Calculated properties

Calculations on CoFe3As2 in P-4m2, tetragonal with r2SCAN yield a volume of 13.8 Å³/atom.